| formula | space group | system | method | maximum displacement of a host atom from its unrelaxed position [Å] |
|---|---|---|---|---|
| Al<sub>5</sub>As<sub>6</sub>In | #1 | neutral Li<sub>i</sub> center, 24 atoms/cell | DFT-r2SCAN | 0.099 |
| Ge3SSeTe | Cm | neutral Te interstitial, under -1.5% of biaxial strain in the (11-20) plane, 24-atom cell | DFT-PBE | 3.489 |
| α-N<sub>4</sub>Si<sub>3</sub> | - | neutral N<sub>i</sub> center, 28 atoms/cell | DFT-PBEsol | 0.986 |
| InGaN2 | P3m1 | neutral H interstitial, 36-atom cell | DFT-PBE | 0.524 |